When the splitting of the silicon model compound Si(SiH3)2F-SiH3 at the Si-Si bond by the NH2O⁻ anion in water (microsolvated by 3 extra waters, 1 mol/L etchant, associative route, not the most favorable path found) is calculated with ωB97M-V/C-PCM//B3LYP-D4 (remark: this method missed its lab check; rough, as a constrained structure stands in for a saddle), the overall free-energy barrier ΔG‡ (25 °C, largest climb from the reactants or any earlier minimum) is 63.3 kJ/mol.

When rhodium at the lithium position in ferroelectric LiNbO3 (space group #161) is calculated with DD-RSH-CAM (remark: less sure for a partly filled d or f shell), the (3+/2+) level relative to the valence band maximum is 2.10 eV, the (3+/2+) level's depth below the conduction band minimum is 4.09 eV, the (2+/0) level relative to the valence band maximum is 4.36 eV, the (2+/0) level's depth below the conduction band minimum is 1.83 eV, the (0/2-) level relative to the valence band maximum is 5.53 eV and the (0/2-) level's depth below the conduction band minimum is 0.66 eV.

When an O atom (neighbours Ga at 1.85 Å (which has 4 O), In at 2.16 Å (5 O), In at 2.24 Å (3 O); 3.08 Å from the defect) at an O vacancy (charge 0; the missing O was bonded to 3 In; nearest metals In at 1.6 Å, In at 2.2 Å, In at 2.6 Å, In at 2.8 Å and Ga at 3.0 Å) in amorphous In-Ga-O with In:Ga = 3:1 (spectral broadening 1 eV, measured ZnO peak used as the energy calibration standard) is calculated with r2SCAN with a full core hole (remark: such values missed their lab check; a learned potential made the glass), the oxygen K-edge photoabsorption onset (defined by σ reaching 0.25 Mb) is 531.79 eV, the centroid energy of the O K-edge absorption spectrum between 528 and 548 eV is 538.05 eV, the E_peak (O K-edge XAS, peak 1 of 3) is 534.4 eV, the energy position of oxygen K-edge XANES peak 2 of 3 is 538.0 eV and the O K-edge XANES peak position (peak 3 of 3) is 541.9 eV.

When the reaction SiH3* → SiH2* + H* (decomposition of an adsorbed fragment; the group's H moves to a surface Ge atom that is three or more bonds from its site, and its Si atom bonds to a surface Ge atom that is two bonds from its site) at the two atoms of one dimer (Ge-SiH3 and Ge-H) on otherwise clean Ge(001)-2×1 with its in-plane lattice constant strained by −3.0% (surface supercell of 2.41 nm²) is calculated with rev-vdW-DF2//r2SCAN+rVV10 (remark: not checked against measurements), the E_rxn to the product, at the best site located is -0.12 eV.

We ran r2SCAN on an isolated 1.83 nm thick (100) slab of tetragonal TaP (space group #109) (conduction along [001] at 300 K, 11 atomic planes thick) (remark: not checked against measurements; magnetic here, unlike the bulk, perhaps spuriously; functionals differ widely on its moments; very sensitive to the Fermi level) and found that its Sharvin conductance per width GSh/W at a Fermi-level offset of -0.2 eV is 1.95 G₀/nm, its Sharvin conductance per width GSh/W at a Fermi-level offset of -0.1 eV is 2.44 G₀/nm, its Sharvin conductance per width GSh/W at a Fermi-level offset of +0.1 eV is 1.60 G₀/nm and its Sharvin conductance per width GSh/W at a Fermi-level offset of +0.2 eV is 2.33 G₀/nm.

When a Si atom (bonded to H and 3 N) of intact adsorbed SiH(NMe2)3 on fluorinated monoclinic HfO2(-111) surface (18.3 F/nm²) (surface coverage 0.76 nm⁻²) is calculated with HSE06 ΔSCF on r2SCAN+rVV10 geometries (remark: its lab check passed, but had no case like this; the surface is metastable, as it has a lower form; a bond of the surface opens), the Si 2p3/2 BE (vs. E_vac of the adsorbate-free surface, one-point calibration to experiment) is 109.30 eV.

We ran CCSD(T)//ωB97X-D3(BJ) on gaseous MnCp(NH2) (name: amido(cyclopentadienyl)manganese) (remark: not checked against measurements; spin-contaminated) and found that its IP_vert is 7.47 eV, its AIE is 7.26 eV, its vertical electron affinity is 0.02 eV, its adiabatic electron affinity EA_ad is 0.14 eV and its first VDE of the corresponding monoanion is 0.42 eV.

We ran r2SCAN on boron at the gallium position paired with indium at the gallium position in GaN (charge +1, C1 symmetry, local vibrational mode: the 3rd highest of 9, mostly of atoms other than the defect's B) and found that its mode frequency (harmonic) is 812 cm⁻¹ and its harmonic vibrational frequency with the defect's ¹¹B replaced by ¹⁰B is 815 cm⁻¹.

When the reaction Hf-N + H2 → Hf-H + H-N of one molecule with one Hf-N bond in non-crystalline Hf2Si2O5N2 (at one 2.05 Å bond picked for a low transition state, with the attacked Hf bonded to 4 O and 1 N, and the leaving N to 1 Si and 2 Hf at angles of 99° and 122° to the bond, with the molecule beside it, before it reacts) is calculated with r2SCAN+rVV10 (remark: a learned potential made the glass), the distance of the departing nitrogen atom from the attacked hafnium atom is 2.08 Å, the distance from the molecule-derived attacking H to the attacked Hf site is 2.09 Å, the distance between the molecule's attacking and transferred hydrogen atoms is 0.77 Å and the distance d(N–H) between the leaving and transferred atoms is 1.99 Å.

When HCO* dissociation to CH* + O* over Si-precovered, Si-terminated Mo3Si(110) (17.7 adatoms/nm²) (A = 1.35 nm²) is calculated with rev-vdW-DF2 (remark: not checked against measurements; the surface itself rearranges; an adsorbed state may be short-lived; the search may have missed a lower arrangement of the layer), the ΔEr (each adsorbed species calculated separately) is -1.80 eV.

When an O atom (neighbours Zn at 1.94 Å (which has 5 O), Zn at 2.01 Å (4 O), In at 2.21 Å (6 O), In at 2.21 Å (5 O); 3.73 Å from the defect) at an O vacancy (charge 0; the missing O was bonded to 1 Ga and 3 Zn; nearest metals Ga at 1.6 Å, Zn at 1.7 Å, Zn at 1.9 Å, Zn at 2.4 Å and Zn at 3.4 Å) in amorphous multicomponent oxide with In, Ga and Zn cations in a mole ratio of 2:1:3 is calculated with r2SCAN (remark: not checked against measurements; a learned potential made the glass; with the core hole its sign may differ), the initial-state chemical shift of the O 1s binding energy from its mean in the defect-free film is -0.10 eV and the change in the atom's initial-state O 1s binding energy on introducing the defect is 0.30 eV.

When an H atom (of a hydroxyl; nearest O at 1.003 and 1.65 Å; its O has Zn at 2.02 Å (which has 4 O), In at 2.15 Å (6 O), In at 2.26 Å (6 O)) at interstitial H (charge +1; as a hydroxyl; nearest metals Zn at 2.2 Å, Zn at 2.5 Å, In at 2.6 Å, In at 2.6 Å and In at 2.8 Å) in amorphous In-Zn-O with In:Zn = 1:2 is calculated with LAK on r2SCAN geometries (remark: such values missed their lab check, which had only other elements; a learned potential made the glass), the quadrupolar coupling C_Q(²H) is 0.182 MHz and the EFG tensor asymmetry is 0.07.

We ran r2SCAN on scandium at the hafnium position paired with yttrium at the hafnium position in HfZrO4 (space group #7) (ordered alloy, lowest-energy configuration for each charge state) (remark: not checked against measurements) and found that its minimum principal component of the elastic dipole tensor for q = 0 (positive = expansive) is 9.5 eV, its second-largest principal component of the elastic dipole tensor for charge state 0 (positive if the defect expands the lattice) is 17.6 eV and its elastic dipole tensor, max. principal value (q = 0, > 0 for expansion) is 23.8 eV.

When splitting of CH3C(C)(CH3)NH2* into co-products CH3C(C)CH3* and NH2* on the (110) face of tungsten is calculated with RPBE//rev-vdW-DF2 (remark: not checked against measurements), the ΔEr (each adsorbed species calculated separately) is -0.51 eV.

When zinc at the silicon position in 3C-SiC (space group #216) (spin magnetic moments of 2 and 1 μB in charge states 0 and -1, respectively) is calculated with r2SCAN (remark: such energies were too low in their lab check), the vertical luminescence energy for conduction-band electron capture, initial defect charge 0 is 0.94 eV and the vertical optical transition energy for hole ionization at q = 0 is 0.79 eV.

We ran optB88-vdW//rev-vdW-DF2 on the reaction cyclo[C(CH2CH3)CH2CH2CHCH]* → EtCpH* + H* on Al/Ru-terminated RuAl(110) (EtCpH: 1-ethylcyclopentadiene) (remark: not checked against measurements) and found that its ΔEr (each adsorbed species calculated separately) is -0.36 eV.

We ran PBE0-D3(BJ)//ωB97X-D3(BJ) on the gas-phase reaction of Cp2MoH2 with SiCl4 to give Cp2Mo(H)Cl and SiHCl3 (remark: not checked against measurements) and found that its 298 K activation enthalpy for the singlet channel measured from the separated-reactant asymptote is 128.1 kJ/mol.

We ran r2SCAN on magnesium at the gallium position paired with sulfur at the oxygen position in β-Ga2O3 (charge state +1, Ga site with 6 O neighbours at 1.94–2.07 Å and O site with 3 Ga neighbours at 1.84–1.94 Å) (remark: such values missed their lab check) and found that its defect-induced change in the 1s binding energy of one oxygen atom 2.2 Å from the center of the defect (initial-state model, relative to the perfect crystal) is -0.22 eV, its defect-induced change in the 1s binding energy of one oxygen atom 2.3 Å from the center of the defect (initial-state model, relative to the perfect crystal) is 0.13 eV, its defect-induced change in the 1s binding energy of one oxygen atom 2.4 Å from the center of the defect (initial-state model, relative to the perfect crystal) is -0.42 eV, its defect-induced change in the 1s binding energy of one oxygen atom 2.5 Å from the center of the defect (initial-state model, relative to the perfect crystal) is -0.22 eV, its defect-induced change in the 1s binding energy of one oxygen atom 2.9 Å from the center of the defect (initial-state model, relative to the perfect crystal) is 2.47 eV and its initial-state O 1s core-level binding-energy shift relative to the perfect crystal (single atom 3.1 Å from the defect center, lower value of the 2 inequivalent sites at that distance) is 0.22 eV.

We ran r2SCAN on an O atom (bonded to 2 Ga and 1 Zn; to 2 Ga and 2 Zn without the defect; 2.47 Å from the defect) at interstitial H (charge -1; as a hydroxyl; nearest metals Ga at 2.4 Å, Zn at 2.5 Å, Zn at 2.6 Å, Zn at 2.6 Å and Ga at 2.7 Å) in amorphous Ga-Zn oxide (Ga:Zn = 2:1) (remark: such values missed their lab check; a learned potential made the glass; metals trap two of the electrons; includes a lasting rearrangement of the glass) and found that its ¹⁷O C_Q is 4.20 MHz and its EFG tensor asymmetry is 0.21.

We ran r2SCAN-D4/SMD//B3LYP-D4 on the splitting of the silicon model compound SiF3-SiH(SiH3)2 at the Si-Si bond by the OH⁻ anion in water (3 additional explicit H₂O, etchant at 1 mol L⁻¹, associative reaction path) (remark: this method missed its lab check) and found that its ΔG for forming the first intermediate, an adduct, from the separate reactants at 25 °C is -72.7 kJ/mol, its free energy of the second transition state (Si–Si bond breaking) with respect to the isolated reactants at 25 °C is -23.2 kJ/mol, its relative free energy of the bond-cleaved second intermediate bearing a new group on its center (25 °C, sum of isolated reactants set to zero) is -44.1 kJ/mol, its free energy of the third intermediate, with the bond cleaved and a new group attached to the centre, with respect to the isolated reactants at 25 °C is -32.3 kJ/mol and its Gibbs free energy of the product complex relative to the separated reactants at 25 °C is -163.1 kJ/mol.

We ran r2SCAN on tin diffusion by exchange with a vacancy in trigonal Nb2N (space group #162) (occupying the Nb lattice site, associated with a missing Nb atom) and found that its net atomic charge of Sn from Bader analysis, lowest-energy state is -0.52 e, its magnetic moment of Sn in the lowest-energy state is 0 Bohr magnetons, its ground-state relaxation volume is 3.5 Å³, its minimum Sn-Nb distance in the ground state is 2.70 Å and its minimum Sn-N distance in the ground state is 3.09 Å.

When Ir on Zr's site in monoclinic ZrO2 (space group P21/c) (charge +2, spin 3/2, about C1 symmetry, nucleus: O with 1 Ir at 1.93 Å and 2 Zr at 2.14 Å, 1.93 Å from the atom with the most spin) is calculated with PBEsol on HSE06 geometries, the isotropic hyperfine parameter a for ¹⁷O is -2.82 MHz, the electron–nuclear dipolar coupling constant T for ¹⁷O (A∥ = A_iso + 2T) is -5.12 MHz, the ¹⁷O CQ is -4.65 MHz and the local spin population from Voronoi analysis is 0.135 electrons.

We ran r2SCAN+rVV10//rev-vdW-DF2 on MoO2I2(a) → MoO2I(a) + I(a) on the Mo(321) surface with a preadsorbed boron density of 16.2 atoms/nm² (A = 1.11 nm²) (remark: the same calculation in rev-vdW-DF2 missed its lab check on clean surfaces' barriers; the search may have missed a lower arrangement of the layer; no saddle was found on the path) and found that its maximum energy along the proposed reaction path, relative to the gas-phase reactant is -3.69 eV and its E_max(covered) − E_max(clean) along the proposed path, each referenced to the gas is 3.95 eV.

We ran HSE06 on r2SCAN geometries on a Zn atom (bonded to 4 O; 3.82 Å from the defect) at an O vacancy holding two H (charge +2; as one H on metal and a hydroxyl; the missing O was bonded to 3 In and 1 Ga; nearest metals Ga at 1.8 Å, In at 2.2 Å, In at 2.5 Å, In at 2.8 Å and In at 3.6 Å) in amorphous multicomponent oxide with In, Ga and Zn cations in a mole ratio of 10:1:1 (remark: such values missed their lab check; a learned potential made the glass; includes a lasting rearrangement of the glass) and found that its ⁶⁷Zn quadrupole coupling C_Q (eQV_zz/h) is 27.2 MHz.

We ran HSE06 on r2SCAN geometries on an extra Ir atom in borosilicate glass with four B to 15 Si (charge 0, mean over cells' lowest sites) (remark: not checked against measurements; the glass is a bond-switching model) and found that its solution energy relative to an isolated Ir atom is -1.63 eV.

When the reaction Zn(iPr-amd)(C2H5)* → Zn(iPr-amd)* + C2H5* on Co(0001) (iPr-amd: N,N'-diisopropylacetamidinate) is calculated with rev-vdW-DF2 (remark: this method puts whole depositions too far uphill), the ΔEr (each adsorbed species calculated separately) is -0.22 eV.

When an O atom (bonded to 1 Ga and 2 Zn; 3.17 Å from the defect) at an O vacancy holding one H (charge -1; as H on metal; the missing O was bonded to 4 Zn; nearest metals Zn at 1.6 Å, Zn at 1.8 Å, Zn at 1.8 Å, Zn at 2.5 Å and Zn at 3.4 Å) in amorphous Ga-Zn-O with Ga:Zn = 1:5 is calculated with r2SCAN (remark: such values missed their lab check; a learned potential made the glass; metals trap two of the electrons, and in HSE06 such forms are almost never as stable as charge +1), the ¹⁷O C_Q is 5.66 MHz and the EFG tensor asymmetry is 0.39.

We ran rev-vdW-DF2 on atomic I adsorbed on Al-terminated θ-CuAl2(001) precovered with 3.4 CH3CH(CH2)CH3 per nm² (A = 1.46 nm²) (remark: the surface itself rearranges) and found that its total net Bader charge summed over the adsorbate atoms is -0.66 e, its work-function difference between the surface with and without the adsorbate is 0.22 eV and its top harmonic vibrational frequency of the adsorbed species is 105 cm⁻¹.

We ran HSE06 on r2SCAN geometries on an O atom (bonded to 2 Ga and 1 Zn; 2.33 Å from the defect) at an O vacancy with one H 2.7 Å away (charge -1; as H on metal; the missing O was bonded to 1 In, 1 Ga and 1 Zn; the metals nearest to the vacant site are In at 1.3 Å, Ga at 1.6 Å, Zn at 2.7 Å, In at 3.1 Å and Ga at 3.4 Å) in non-crystalline InGaZnO4 formed by cooling at 270 kelvin per picosecond (remark: such values missed their lab check; a learned potential made the glass; metals trap two of the electrons, and in HSE06 such forms are almost never as stable as charge +1) and found that its ¹⁷O C_Q is 3.80 MHz.

We ran r2SCAN-D4//ωB97X-D3(BJ) on the gas-phase ion-pair formation e⁻ + AsH2(NMe2) → AsH2⁻ + NMe2⁺ (rearranged) + e⁻ (remark: not checked against measurements) and found that its 0 K thermochemical threshold energy is 6.85 eV.

We ran B3LYP-D4/C-PCM on the TS2 structure on the Ge–O cleavage pathway of Ge(OH)-OGeOH (a molecular model of GeO) reacting with HCl in water (3 further explicit waters, etchant at 1 mol/L, its parts already together, associative path; at this point: H transfer) and found that its Ge–O distance to the leaving group is 1.831 Å and its absolute value of the imaginary frequency is 614 cm⁻¹.

We ran r2SCAN on InN (space group P6_3mc) doped with 8.9×10²⁰ cm⁻³ of C replacing 2.78% of the In atoms (periodic array of neutral dopants, at the undoped r2SCAN lattice, site symmetry m) (remark: not checked against measurements) and found that its lattice strain parallel to c on releasing the cell constraint is -0.757 %, its eigenstrain perpendicular to the c axis is -0.137 % and its Δa/a per unit doping concentration is -3.86 Å³.